epsilon-bismuth oxide (Pccn) (+1% biaxial strain in the (100) plane, other dimensions held) was studied in PBE+D3, where its strain energy Es equals 1.076 meV/atom and its ⟨σ∥⟩ (tension positive) equals 0.908 GPa.
Li6CoCl8 (Fm-3m) (-3.6% biaxial strain in the (001) plane) was studied in PET-OMat-S (machine-learned potential), where its strain energy Es equals 8.643 meV/atom and its ⟨σ∥⟩ (tension positive) equals -2.359 GPa.
Within PBE, SnGeS3Se (Ima2) (-1.5% biaxial strain in the (001) plane) is found to have a strain energy Es of 2.879 meV/atom and a ⟨σ∥⟩ (tension positive) of -1.337 GPa.
Within PBE+U, cubic barium titanate (+2.4% biaxial strain in the (111) plane) is found to have a strain energy Es of 15.67 meV/atom and a ⟨σ∥⟩ (tension positive) of 7.825 GPa.
Co7Cu (C2/m) (+1% uniaxial strain along [001]) was studied in MEAM (force field), where its strain energy Es equals 0.640 meV/atom and its σ (uniaxial, tension positive) equals 1.765 GPa.
Al2S3 (R-3c) (+3% biaxial strain in the (0001) plane) was studied in PBEsol, where its strain energy Es equals 19.16 meV/atom and its ⟨σ∥⟩ (tension positive) equals 5.854 GPa.
tetragonal zircon bismuth vanadate (-2.4% uniaxial strain along [110]) was studied in SevenNet-0 (machine-learned potential), where its strain energy Es equals 1.011 meV/atom and its σ (uniaxial, tension positive) equals -0.913 GPa.
HfZrO4 (Pmmn) (+1.6% biaxial strain in the (001) plane, other dimensions held) was studied in PBE, where its strain energy Es equals 9.465 meV/atom and its ⟨σ∥⟩ (tension positive) equals 8.521 GPa.